Simulation summary

| Formula | Symmetry | Case | Functional | Remark | Eigenvalue of A(²⁹Si) closest to zero [MHz] | ²⁹Si principal hyperfine coupling constant (intermediate in magnitude) [MHz] | ²⁹Si HF tensor principal value A_ii (largest in magnitude) [MHz] |
|---|---|---|---|---|---|---|---|
| diamond cubic Si | Fd-3m | Ca in an interstitial position (Ca_i), charge +1, spin 1/2, about C3v symmetry, nucleus: Si with 4 Si at 2.34 to 2.49 Å and 1 Ca at 2.81 Å, 2.81 Å from the atom with the most spin, mean of 3 alike | HSE06 | probably depends on the cell's size; the isotropic part lacks core polarization | 0.92 | 4.06 | 4.40 |